Simulation summary

| Compound | System | Theory | Calculated band gap E_g [eV] |
|---|---|---|---|
| anti-Ruddlesden–Popper Ba4As2O | +1.6% biaxial strain parallel to (100) | HSE06@PBE | 1.3 |